Simulation summary

Formula & Symmetry & Method & Average of the 18 shortest interatomic distances from the Cs site [Å] \\
\hline
monoclinic Cs$_{2}$Li$_{2}$SnO$_{4}$ & C2/m, no. 12 & r2SCAN meta-GGA & 3.322 \\